Calculated properties

Crystal	Space group	Case	Functional	Remark	Result
GdPt$_2$O$_4$	I4$_1$/a	-	r²SCAN	the magnetic order is undecided	largest atom-resolved magnetic moment 6.88 μ_B; magnetisation μ$_{0M}$ 0.00 T; magnitude of the spin polarization at the Fermi level 0.00 %; energy change from FM to the most stable non-FM ordering 0.0 meV per magnetic atom
Tb$_7$Cu$_3$Te$_{12}$	P31m	temperature: 300	r²SCAN	-	phonon thermal conductivity along the c axis at 300 K from r2SCAN Boltzmann transport calculations 1.20 W m-1 K-1
TaSbO5	C2/c	(110) surface	r2SCAN+rVV10	-	surface energy γ 1.37 J/m²
Sr$_3$P$_2$	I$\bar{4}$2d	-	r²SCAN	-	net spin moment 0.00 Bohr magnetons per atom